Compound	Space group	Case	Theory	Remark	Result
Sc10Ge3Te3	P31m	Al substituting for Ge, 1 in 9	WC	-	mean density of states in a window of roughly ±0.4 eV centred on EF 0.830 states/eV per atom
In8P7As	Pmmm, No. 47	-	LDA	-	mean density of states in a window of roughly ±0.4 eV centred on EF 0.501 states/eV per atom
ZnCo3Y2Ge4	P-4m2, No. 115	-	PBEsol	-	mean density of states in a window of roughly ±0.4 eV centred on EF 0.710 states/eV per atom; spin polarization P close to the Fermi level -10.44 %; maximum spin magnetic moment on a single atom 0.539 Bohr magnetons
Hf4Y2C3N3	P2/m, No. 10	-	PBEsol	-	mean density of states in a window of roughly ±0.4 eV centred on EF 0.166 states/eV per atom
L12-ordered Pt3Co	-	Cr-on-Co substitution, sublattice concentration 1/8	PBEsol	-	mean density of states in a window of roughly ±0.4 eV centred on EF 1.340 states/eV per atom; spin polarization P close to the Fermi level -35.78 %; maximum spin magnetic moment on a single atom 2.482 Bohr magnetons
TaHf2S4Se2	P-1, No. 2	Cl-on-Se substitution, sublattice concentration 1/8	rVV10	doubtful: the cell isn't fully relaxed	mean density of states in a window of roughly ±0.4 eV centred on EF 0.315 states/eV per atom
Mo2WZrS8	P3m1, No. 156	-	r²SCAN+rVV10	-	mean density of states in a window of roughly ±0.4 eV centred on EF 0.137 states/eV per atom
PtRh2	P-3m1, No. 164	neutral Pt vacancy defect, simulation box of 27 atoms	r²SCAN+rVV10	-	mean density of states in a window of roughly ±0.4 eV centred on EF 1.409 states/eV per atom
Al6CuPtRu	P4mm, No. 99	-	r2SCAN	-	mean density of states in a window of roughly ±0.4 eV centred on EF 0.371 states/eV per atom
Pd5Pt3	R-3m, No. 166	neutral Pt vacancy defect, simulation box of 32 atoms	PBEsol	-	mean density of states in a window of roughly ±0.4 eV centred on EF 1.616 states/eV per atom
Sc6S2Se	C2/m, No. 12	-	r2SCAN	-	mean density of states in a window of roughly ±0.4 eV centred on EF 0.882 states/eV per atom
SnGe	P-4m2, No. 115	As-on-Ge substitution (next to 2 Ge and 2 Sn), sublattice concentration 1/16	PBEsol	-	mean density of states in a window of roughly ±0.4 eV centred on EF 0.164 states/eV per atom
Al2Ti8C3N3	P-3m1, No. 164	Ga-on-Al substitution, Ga doping level: 12.5%	HSE06	-	mean density of states in a window of roughly ±0.4 eV centred on EF 0.249 states/eV per atom
Al16Ir7Ti6	Fm-3m, No. 225	Fe-on-Ir substitution (site 2 of 2), sublattice concentration 1/7	r2SCAN	-	mean density of states in a window of roughly ±0.4 eV centred on EF 0.507 states/eV per atom; spin polarization P close to the Fermi level -17.14 %; total magnetization of the cell 2.689 Bohr magnetons; maximum spin magnetic moment on a single atom 1.856 Bohr magnetons
Ge6Si5C3	Cm	neutral Ge interstitial, 28-atom cell	AM05	-	mean density of states in a window of roughly ±0.4 eV centred on EF 0.138 states/eV per atom
BiSn8Ba3	P3m1, No. 156	Pb-on-Sn substitution (next to 6 Sn), Pb doping level: 4.17%	PBEsol	-	mean density of states in a window of roughly ±0.4 eV centred on EF 0.528 states/eV per atom